Nb(110) with 7.3 F/nm² on the terrace, etch step *NbO + *F → NbOF(g) (the Nb is an adatom, and takes F from the terrace), A = 1.23 nm² per surface cell by r²SCAN+rVV10 → atomic charge of the reacting F atom at the transition state from Bader analysis -0.79 e
amorphous-phase SiO2, θ(F) = 4.1 nm⁻², ligand transfer F* + SiCl2(CH3)2 → Cl* + SiFCl(CH3)2, which hands Cl to a top Si atom (originally bonded to 3 O and 1 F), A = 1.45 nm² per surface cell by r²SCAN+rVV10 (remark: one patch of a glass that a learned potential made) → atomic charge of the reacting F atom at the transition state from Bader analysis -0.90 e, atomic charge of the reacting Cl atom at the transition state from Bader analysis -0.74 e